Task: estimate the r²SCAN result for a Σ13(510) grain boundary in tungsten with boron segregated to interstitial site 1.
Answer: segregation energy per defect -4.61 eV, excess volume 0.360 Å and specific resistance 1.005 fΩ m²

Task: estimate the PET-MAD (a learned potential) result for Rh Σ5(310) GB + B_i (site 1, ×4 cell).
Answer: segregation energy per defect -0.97 eV and excess volume 0.375 Å

Task: estimate the r2SCAN (VASP, on a learned potential's structure, coarse mesh) result for a Σ13(510) grain boundary in tungsten with phosphorus segregated to interstitial site 3.
Answer: segregation energy per defect -2.04 eV and boundary energy 1.24 J/m²

Task: estimate the r²SCAN result for Cu Σ3(110) twist GB (form 2) with S_i (site 3) + Cu vacancy (tight site).
Answer: segregation energy per defect -0.91 eV, boundary energy 0.46 J/m², excess volume 0.847 Å and specific resistance 0.609 fΩ m²